DFT results

Calculations on LiBe2BO4 [Pc] (temperature: 300) with r²SCAN yield a lattice thermal conductivity in its best direction at 300 K by the Boltzmann equation in r2SCAN of 81.52 W/(m K), a mean lattice thermal conductivity with one isotope of each element at 300 K by the Boltzmann equation in r2SCAN of 70.79 W/(m K), a share of the heat-carrying phonons' scattering that is by four-phonon collisions at 300 K by the Boltzmann equation in r2SCAN of 2.3 %, a free path beyond which half of the heat is carried at 300 K by the Boltzmann equation in r2SCAN of 127.4 nm, a lattice thermal conductivity along a at 300 K by the Boltzmann equation in r2SCAN of 67.65 W/(m K) and a lattice thermal conductivity along b at 300 K by the Boltzmann equation in r2SCAN of 58.33 W/(m K).
With r²SCAN+rVV10, we obtain for PdSeS [P212121] (temperature: 300) a lattice thermal conductivity in its best direction at 300 K by the Boltzmann equation in r2SCAN of 19.58 W/(m K), a mean lattice thermal conductivity with one isotope of each element at 300 K by the Boltzmann equation in r2SCAN of 13.06 W/(m K), a share of the heat-carrying phonons' scattering that is by four-phonon collisions at 300 K by the Boltzmann equation in r2SCAN of 11.7 %, a free path beyond which half of the heat is carried at 300 K by the Boltzmann equation in r2SCAN of 80.0 nm, a lattice thermal conductivity along a at 300 K by the Boltzmann equation in r2SCAN of 16.16 W/(m K) and a lattice thermal conductivity along b at 300 K by the Boltzmann equation in r2SCAN of 19.58 W/(m K).